First-principles data

Calculations on the initial uptake of tetrakis(dimethylamido)hafnium after the inhibitor C6H6 (100 Pa; a layer with a one-molecule gap in each cell wherever it stays) on clean W(110) compared with amorphous HfO2 with an OH density of 6.7 nm⁻² (precursor supplied at 10 Pa) with transition-state theory on rev-vdW-DF2//r2SCAN+rVV10 (no better than guessing on published processes) (remark: this method missed its lab check on sticking probabilities; first steps on ideal surfaces, not a film's selectivity; one patch of a glass that a learned potential made; this approach missed its lab check on selectivity; uptake on W(110) is rough) yield an orders of magnitude by which uptake on W(110) is faster than on HfO2 at 150 °C of -4.9, an orders of magnitude by which uptake on W(110) is faster than on HfO2 at 250 °C of -6.0 and an orders of magnitude by which uptake on W(110) is faster than on HfO2 at 350 °C of -6.6.